{"compound": "SnGeTe2", "space_group": "Cm", "system": "(010) surface, 8.6 Å film", "method": "DFT (r2SCAN)", "γ_surf [J/m^2]": 0.24}
{"compound": "NiSbTe", "space_group": "P213", "system": "(001) surface, 12.5 Å film", "method": "DFT (LDA)", "remark": "doubtful: it includes the strain energy of another functional's geometry", "γ_surf [J/m^2]": 0.70}
{"compound": "InGa2BAs4", "space_group": "Cm", "system": "(010) surface, 3.9 Å film", "method": "DFT (LDA)", "remark": "doubtful: it includes the strain energy of another functional's geometry", "γ_surf [J/m^2]": 0.57}
{"compound": "GaWSrO5(010) slab", "space_group": "C2/c", "system": "9.1 Å thick film", "method": "DFT (r2SCAN)", "γ_surf [J/m^2]": 0.62}
{"compound": "FeZn2", "space_group": "Cmcm", "system": "(001) surface, 6.3 Å film", "method": "DFT-PBEsol", "γ_surf [J/m^2]": 1.47}
{"compound": "Pd4LaCaGe2(11-20) slab", "space_group": "P-6m2", "system": "8.7 Å thick film", "method": "PET-OMat-S (machine-learned potential)", "γ_surf [J/m^2]": 0.93}
{"compound": "tricopper germanide(311) slab", "space_group": "Pm-3m", "system": "4.4 Å thick film", "method": "hybrid DFT (HSE06)", "remark": "doubtful: it includes the strain energy of another functional's geometry", "γ_surf [J/m^2]": 1.05}
{"compound": "IrSn4", "space_group": "Ccce", "system": "(010) surface, 23.0 Å film", "method": "DFT-PBEsol", "γ_surf [J/m^2]": 0.70}